Calculated properties

According to r²SCAN+rVV10, orthorhombic perovskite LaScO3 has an enthalpy of formation of -3.91 eV per atom.